Calculated properties

MACE-MPA-0 (machine-learned potential) run on Rb2Al2PbSn (space group P4mm) finished: formation energy per atom = -0.10 eV/atom
mBEEF run on ScNiBi2 (space group P4/nmm), under 2 GPa finished: D(E) averaged from about 0.2 eV below to about 0.2 eV above E_F = 0.566 states/eV per atom
PBEsol run on CuCo5 (space group Cmmm) finished: formation energy per atom = 0.08 eV/atom
PET-OMat-S+D3(BJ) (machine-learned potential) run on Bi4Sb2S9 (space group Cm) finished: formation energy per atom = -0.43 eV/atom